DFT results

monoclinic LiZn2GaO4 (#7), compare: mixture / LDA / V_LDA 10.79 Å³/atom / E_f (LDA) -1.989 eV atom⁻¹
trigonal Rh3Be2Ge (#164) / r2SCAN / computed electronic band gap 0.0 eV
trigonal Nb2CBi2 (#164) / r2SCAN / computed electronic band gap 0.0 eV
orthorhombic PtIrBrCl7 (#21) / HSE06 / computed electronic band gap 2.2 eV
rock-salt thallous chloride (#225) / HSE06 / computed minimum direct band gap 3.02 eV; vs measured: TlCl (Pm-3m): smallest direct gap 3.42 eV
Sb in Ag at 295 °C and −0.5 GPa / LDA (remark: positive pressure is hydrostatic tension) / ΔV_rel(solute) 7.70 Å^3 / frequency prefactor 2.33 THz / Arrhenius activation energy of the solute diffusivity 1.63 eV / log10 of the impurity diffusion coefficient in cm² s⁻¹ -16.47
Ta6Bi (P4/nmm) / r²SCAN+rVV10 / formation energy 0.0 eV atom⁻¹
Heusler LaAu2In (1 1 1) surface (#225) / PBE / E_vac − E_F 4.1 eV